Calculated properties

r2SCAN+rVV10 predicts that single molybdenum adatom on a suspended pristine graphene membrane (at the transition state for passing through) (remark: the spin state depends on the k-mesh) has a μ_Mo (Hirshfeld) of 1.70 Bohr magnetons and a net spin moment of 2 Bohr magnetons.